DFT results

gaseous TiCp(OMe)3⁻, doublet, anion of: (cyclopentadienyl)trimethoxotitanium by ωB97X-D3(BJ) -> energy of zero-point vibrations 5.630 eV
organosilicate glass (SiCOH) with one methyl group to three Si (modelled as Si30C10O55H30), one Cl2 molecule, at one cell's bottleneck, centred 0.96 Å from the nearest atom of the undisturbed glass, closest contact Cl to H 2.58 Å by r²SCAN on r²SCAN+rVV10 geometries (remark: not checked against measurements; the glass is a bond-switching model; a lower path may be missing) -> Ea for permeation (highest transition state on the easiest route through the glass vs. the free gas) 0.80 eV, energy barrier for diffusion along the easiest path through the glass (highest point minus lowest-energy site) 1.04 eV
H2SO4-mediated Si–N bond cleavage in the SiF3-N(SiH3)2 cluster model of SiN_x in water, reactants plus 3 explicit H2O, preformed etchant complex conc. 1 M, associative mechanism, alt. to lowest path found by LC-ωPBE-D3(BJ)/SMD//B3LYP-D4 (remark: this method missed its lab check; rough, as a constrained structure stands in for a saddle; ωB97M-V's Si-N barriers are far below those from measured etch rates) -> maximum Gibbs energy rise from the reactants or any minimum to a later transition state at 25 °C 52.4 kJ mol⁻¹
metathesis reaction In(CH3)3 + SiH2Cl2 → InH(CH3)2 + SiHCl2CH3 in the gas phase by transition-state theory with Eckart tunneling on PBE0-D3(BJ)//ωB97X-D3(BJ) (remark: not checked against measurements) -> log₁₀[k∞(100 °C)/(cm³ molec⁻¹ s⁻¹)] -25.6, log₁₀[k∞(200 °C)/(cm³ molec⁻¹ s⁻¹)] -23.6, log₁₀[k∞(300 °C)/(cm³ molec⁻¹ s⁻¹)] -22.2, log₁₀[k∞(400 °C)/(cm³ molec⁻¹ s⁻¹)] -21.2